Simulation summary

aqueous [Ru(CN)(H2O)5]²⁺ (octahedral, doublet, ligand bound by 1 C; ligand, in any protonation state: cyanide) was studied in B3LYP-D4/C-PCM with no outer waters, where its r(Ru–C_lig) equals 1.971 Å, its shortest ruthenium–water bond length equals 2.031 Å and its max. ruthenium–water bond length r(Ru–Ow) equals 2.182 Å.